[RPBE//rev-vdW-DF2] the reaction Rh(C2H4)2(Cp)* + H* → Rh(C2H4)2* + CpH* on Rh(111) precovered with 12.7 H per nm², 1.57 nm² cell (remark: the barrier may be too high, as the path starts above the reactants' lowest state; only an estimate, as no saddle converged): E_act vs. separately adsorbed reactants = 2.01 eV
[optB88-vdW//rev-vdW-DF2] reaction Hf(MeCp)2(NH)* + H* → Hf(MeCp)(NH)* + MeCpH* on Hf/N-terminated HfN(100), MeCpH: 1-methylcyclopentadiene (remark: the same calculation in rev-vdW-DF2 missed its lab check; an adsorbate's ring lies on the surface, and has nearly left its metal; the barrier may be far too high, as the path may not begin at the reactant's lowest pose; only an estimate, as no saddle converged): E_act vs. separately adsorbed reactants = 1.55 eV
[r2SCAN+rVV10//rev-vdW-DF2] reaction Cu(acac)2* + H* → Cu(acac)* + Hacac* on Al/Cu-terminated θ-CuAl2(101), Hacac: acetylacetone (enol), acac: acetylacetonate (remark: the same calculation in rev-vdW-DF2 missed its lab check; the path may rise further; the barrier may be far too high, as the path may not begin at the reactant's lowest pose; only an estimate, as no saddle converged): E_act vs. separately adsorbed reactants = 1.50 eV
[RPBE//rev-vdW-DF2] reaction of adsorbed ZrBr4 with adsorbed AlCl3 to adsorbed AlBrCl3 and adsorbed ZrBr3 on Al-terminated D0₂₃-ZrAl3(110) (remark: a lower path, on which other bonds change too, may exist; a reactant or product has no intact minimum): E_act vs. separately adsorbed reactants = 2.30 eV
[RPBE//rev-vdW-DF2] reaction Ru(CH3)Cp(CO)2* + O* → Ru(CH2)Cp(CO)2* + OH* on Ru(0001) precovered with 10.1 O per nm², in-plane cell area 1.59 nm² (remark: the barrier may be too high, as the path starts above the reactants' lowest state): E_act vs. separately adsorbed reactants = 0.60 eV
[optB88-vdW//rev-vdW-DF2] reaction CoCl2* + Si* → CoCl* + SiCl* on Co/Si-terminated CoSi2(110) (remark: the same calculation in rev-vdW-DF2 missed its lab check; the saddle is only one stage's, and another may be higher; DFT didn't follow the whole path): E_act vs. separately adsorbed reactants = 0.42 eV
[rev-vdW-DF2] the reaction AlCl* + H* → Al* + HCl* on Al-terminated Ni2Al3(10-11) (remark: this method missed its lab check; probably too high; only an estimate, as no saddle converged): E_act vs. separately adsorbed reactants = 2.30 eV
[rev-vdW-DF2] reaction SiF* + H* → HF* + Si* on Ir(100) (remark: this method missed its lab check): E_act vs. separately adsorbed reactants = 2.26 eV